Calculated properties

We ran r2SCAN+rVV10 on a polar tetragonal (P4mm) PbTiO₃(001) slab between the (001) faces of two short-circuited copper electrodes (17 cation planes thick, ending in PbO, fcc Cu strained to fit the film, abrupt single-domain model, planes counted from the interface that the polarization points away from) (remark: not checked against measurements; the electrode is strained by up to 8.7%) and found that its mean cation Bader charge in cation plane 1 is 1.36 e, its mean cation Bader charge in cation plane 2 is 2.31 e, its mean cation Bader charge in cation plane 3 is 1.43 e, its mean cation Bader charge in cation plane 4 is 2.31 e, its mean cation Bader charge in cation plane 5 is 1.43 e and its mean cation Bader charge in cation plane 6 is 2.31 e. When the point defect Au_Si in beta-Si₃N₄ (charge -2, spin 1/2, about C1 symmetry, nucleus: Si with 4 N at 1.65 to 1.75 Å, 3.17 Å from the atom with the most spin) is calculated with HSE06, the net spin on the atom (in its Voronoi cell) is 0.006 electrons, the net p spin on the atom (in its PAW sphere) is 0.001 electrons and the net d spin on the atom (in its PAW sphere) is 0.003 electrons. When an O atom (bonded to 2 In and 1 Zn; 2.09 Å from the defect) at interstitial H (charge -1; as a hydroxyl; nearest metals Zn at 2.5 Å, Zn at 2.5 Å, Zn at 2.6 Å, In at 2.7 Å and In at 2.7 Å) in a-In–Ga–Zn–O with cation ratio In:Ga:Zn = 2:1:3 is calculated with LAK on r2SCAN geometries (remark: such values missed their lab check; a learned potential made the glass; metals trap two of the electrons, and in HSE06 such forms are almost never as stable as charge +1; includes a lasting rearrangement of the glass), the quadrupole coupling C_Q of ¹⁷O is -5.63 MHz. We ran HSE06 + transition-state theory with r2SCAN prefactors on hydrogen interstitial (H_i) in amorphous In-Zn oxide with In:Zn = 5:1 (remark: a learned potential made the glass; the activation energy is too high, to judge by measurements) and found that its standard deviation over samples of the activation energy of the defect's diffusivity (charge +1, 100 to 400 °C) is 0.13 eV. We ran optB88-vdW//rev-vdW-DF2 on Al(C₂H₅)₂I* dissociation to Al(C₂H₅)I* + C₂H₅* on Al₃Ta(110)-Al (remark: the same calculation in rev-vdW-DF2 missed its lab check; no saddle was found on the path; the top lies below the separated reactants or products) and found that its energy of the proposed path's top above the adsorbed reactant is 0.03 eV and its energy of the proposed path's top relative to the gas-phase reactant is -1.74 eV. We ran ωB97M(2) with measured sublimation enthalpies and rev-vdW-DF2's formation energy of the solid on the reaction 4 Al(C2H5)3(g) + 2 Ti(CH3)Cl3(g) → TiAl2(s) + 2 Al(C2H5)2Cl(g) + TiCl4(g) + 9 C2H2(g) + 14 H2(g) (remark: the same calculation in ωB97M-V missed its lab check) and found that its reaction enthalpy at 298 K is 22.73 eV. We ran r2SCAN ΔSCF on r2SCAN+rVV10 geometries on a C atom (in C2H3O2; bonded to 2 O and C) of reacted acetic acid (split into C2H3O2 (on Hf) and H (on N)) on aminated monoclinic HfO2(001), with 3.8 bridging NH2 and 3.8 bridging OH per nm² (coverage 0.95 per nm²) (remark: not checked against measurements; the surface is metastable, as it has a lower form; other products may be lower; less sure, as electrons probably drifted into a level that the hole pulls down) and found that its core-level C 1s binding-energy shift (relative to C bonded to 2 O and C in gaseous AcOH) is -2.10 eV and its final-state (screening) part of the C 1s shift (relative to C bonded to 2 O and C in gaseous AcOH) is -1.77 eV. We ran r2SCAN on an O atom (neighbours Ga at 1.87 Å (which has 5 O), Zn at 2.03 Å (4 O), In at 2.13 Å (5 O); 3.3 Å from the defect) at an O vacancy (charge +1; the missing O was bonded to 3 In and 1 Zn; nearest metals In at 2.1 Å, In at 2.3 Å, In at 2.4 Å, Zn at 2.4 Å and Zn at 3.0 Å) in InGaZnO₄ with an amorphous structure (remark: a learned potential made the glass; it may ionize in a larger cell; this form is never the stable one in HSE06) and found that its net s spin on the atom (in its PAW sphere) is 0.005 electrons and its net p spin on the atom (in its PAW sphere) is 0.055 electrons. When CrB-type ScSi (r2SCAN-optimized geometry with lattice parameters c < a < b) is calculated with PBEsol + Boltzmann transport with a constant relaxation time (remark: the same calculation in r2SCAN missed its lab check on Hall coefficients for a constant mean free path; so anisotropic that a polycrystal's value can lie far from the mean), the ordinary weak-field Hall coefficient at 295 K (negative if electron-like) (field along a) is 0.572 ×10⁻¹⁰ m³/C, the ordinary weak-field Hall coefficient at 295 K (negative if electron-like) (field along b) is 2.99 ×10⁻¹⁰ m³/C, the ordinary weak-field Hall coefficient at 295 K (negative if electron-like) (field along c) is 7.85 ×10⁻¹⁰ m³/C and the ordinary weak-field Hall coefficient at 295 K (negative if electron-like) (averaged over directions) is 3.80 ×10⁻¹⁰ m³/C. We ran rev-vdW-DF2 on the surface reaction CCHCHCC(C)O_ads → CCHCHC_ads + CCO_ads over Ir(111) (remark: not checked against measurements) and found that its reaction energy (each species adsorbed separately) is -0.53 eV. We ran PBE0-D3(BJ) on the gas-phase reaction Rh(C5Me5)(CO)2 + H2 → RhH(CO)2 + C5Me5H (remark: not checked against measurements) and found that its reaction enthalpy at 298 K is 177.7 kJ/mol and its reaction entropy at 298 K and 1 bar is 80 J/(mol K). When an O atom (bonded to 2 Ga and 1 Zn; 2.88 Å from the defect) at interstitial H (charge +1; as a hydroxyl; nearest metals Zn at 2.4 Å, Zn at 2.5 Å, Zn at 2.5 Å, Zn at 2.6 Å and Zn at 2.6 Å) in amorphous Ga-Zn oxide (Ga:Zn = 1:5) is calculated with r2SCAN (remark: such values missed their lab check; a learned potential made the glass), the quadrupole coupling C_Q of ¹⁷O is 5.84 MHz and the field-gradient asymmetry η is 0.10.